DFT results

- Zr2CuAs3 in P-4m2, no. 115: PET-OMat-S (machine-learned potential) mean atomic volume 18.7 Å³ per atom
- Ru2CuPtO8 in Immm, no. 71, biaxial ε∥ = -0.5%, (100) plane: PET-OMat-S (machine-learned potential) mean atomic volume 10.6 Å³ per atom
- KRhSe2 in R3m, no. 160: rev-vdW-DF2 mean atomic volume 23.4 Å³ per atom
- SrHfNbVO8 in Cm, no. 8: AM05 (remark: doubtful: it includes the strain energy of another functional's geometry) SrHfV2O8–SrHfNb2O8 mixing energy (C2/m endmembers as reference) 4.930 meV/atom
- Ti4CN3 in I4/mmm, no. 139: DFT-LDA density of states within about 0.2 eV of the Fermi energy 0.337 states/eV per atom
- LaNbO4 in C2/m: r²SCAN+D3(BJ)-ATM (remark: doubtful: it includes the strain energy of another functional's geometry) heat of formation -3.28 eV atom⁻¹
- Na2AgCl3 in Immm, -2% biaxial strain in the (001) plane: r²SCAN+rVV10 strain energy 3.071 meV/atom, mean in-plane normal stress in the tension-positive convention -1.175 GPa
- LiAgAl2Te2Se2 in C2: r²SCAN+rVV10 LiAgAl2Se4–LiAgAl2Te4 mixing energy (I-42m endmembers as reference) 6.570 meV/atom
- cubic zinc monosulfide: DFT (PBEsol) static k value 9.0; vs lab value: static permittivity = 8.32 (sphalerite, single crystal, clamped (constant strain))
- Cr2Ta2C3 in C2/m, no. 12, biaxial ε∥ = +1%, (010) plane: DFT (PBEsol) lowest optical phonon frequency at Γ (imaginary shown as negative) 128.9 cm^-1
- Hf2Sn2SeS in P4mm, no. 99: PET-OMAD-S (machine-learned potential) lowest optical phonon frequency at Γ (imaginary shown as negative) 70.27 cm^-1
- Ba3SrMg2S6 in Cm, no. 8: DFT (PBEsol) directionally averaged hole effective mass (harmonic mean) 0.608 m₀, Voigt–Reuss–Hill shear modulus 21.26 GPa, Young's modulus (Voigt–Reuss–Hill average) 54.47 GPa, Poisson's ratio (Voigt–Reuss–Hill average) 0.281, longitudinal wave speed cL in a polycrystal 4.238 km/s